Computed values

| compound | symmetry | system | theory | result |
|---|---|---|---|---|
| PtRhV2 | Cmmm | - | hybrid DFT (HSE06) | computed band-gap energy 0.00 eV |
| Cr6ZrGe6 | P6/mmm | - | PET-OMat-S (machine-learned potential) | bulk modulus 159 GPa |
| MnCdS2 | Cm | +0.5% biaxial strain in the (100) plane | SCAN | maximum local spin moment 4.301 Bohr magnetons |
| Ga2AlPAs2 | P3m1 | - | DFT (PBEsol) | volume 21.9 Å³/atom |
| Ga2AgMg6 | P-62m | on the lattice of Mg6CuGa2 | WC | density of electronic states g(E) within roughly 0.2 eV on either side of the Fermi level 0.358 states/eV per atom |
| Bi2PbSn2 | I4/mmm | - | OFR2 | density of electronic states g(E) within roughly 0.2 eV on either side of the Fermi level 0.511 states/eV per atom |
| Ir3Fe | Pm-3m | on the lattice of UIr3 | DFT (r2SCAN) | bulk modulus 119 GPa |
| CoTlF6 | R-3 | - | PET-OMat-S (machine-learned potential) | single-crystal elastic constant C44 39.00 GPa; isotropic Poisson ratio (VRH) 0.146; polycrystalline longitudinal elastic wave velocity vl 3.041 km s⁻¹; polycrystalline transverse sound velocity 1.959 km s⁻¹; Debye temperature derived from elastic moduli 268.3 K |